| crystal | space group | method | remark | formation energy [eV/atom] |
|---|---|---|---|---|
| MgCdSn2P4 | #82 | SCAN | doubtful: it includes the strain energy of another functional's geometry | -0.3 |